DFT (r2SCAN) run on rhombohedral manganese(II) sulfide (space group R-3m, no. 166), neutral boron at an interstitial site, periodic cell with 28 atoms finished: total magnetic moment per cell = 3 μ_B, maximum site-projected spin moment = 4.137 μ_B